First-principles data

Calculations on H atom migration along the coincidence-matched Ir(111)/TiN(111) heterointerface with N-terminated TiN (commensurate 16:13 interface supercell, rotated 13.9°, TiN strained 0.8%/0.8%) with RPBE (remark: the same calculation in r2SCAN missed its lab check; an idealized interface) yield an energy barrier for interstitial hydrogen migration parallel to [-101] of 0.81 eV and an energy barrier for interstitial hydrogen migration parallel to [1-21] of 0.81 eV. With RPBE+D4, we obtain for H diffusion along the coincidence interface of Mo(110) with two sheets of graphene (commensurate 16:22 surface cells, θ = 6.2°, ε(graphene) = -0.1%, -2.6%) (remark: the same calculation in r2SCAN missed its lab check; an idealized interface; its electronic state is unsure; its dispersion energy is unsure) an energy barrier for interstitial hydrogen migration parallel to [-111] of 0.27 eV and an energy barrier for interstitial hydrogen migration parallel to [1-12] of 0.27 eV. Calculations on interphase-boundary diffusion of H along coincidence-matched Ir(111)/O-terminated α-quartz SiO2(0001) (commensurate 13:4 interface supercell, rotated 13.9°, SiO2 strained -0.4%/-0.4%) with r2SCAN meta-GGA (remark: this method missed its lab check; an idealized interface) yield an energy barrier for interstitial hydrogen migration parallel to [-101] of 0.77 eV and an energy barrier for interstitial hydrogen migration parallel to [1-21] of 0.77 eV. Calculations on H diffusion along the coherent interface of Ir(111) with Ru(0001) (commensurate 1:1 supercell, rotated 0°, with Ru strained 0.5%/0.5%) with DFT (PBEsol) (remark: the same calculation in r2SCAN missed its lab check; an idealized interface; the defect probably lies lower away from the interface) yield an energy barrier for interstitial hydrogen migration parallel to [-101] of 0.47 eV and an energy barrier for interstitial hydrogen migration parallel to [1-21] of 0.47 eV. Calculations on H diffusion along the Σ5 (001) twist grain boundary in bcc Mo with DFT (PBEsol) (remark: the same calculation in r2SCAN missed its lab check) yield an energy barrier for interstitial hydrogen migration parallel to [310] of 0.42 eV and an energy barrier for interstitial hydrogen migration parallel to [-130] of 0.42 eV.